{"compound": "Zr2NiAsP", "space_group": "P63/mmc", "system": "(11-20) surface, 7.6 Å film", "method": "r2SCAN+rVV10", "work function [eV]": 4.05}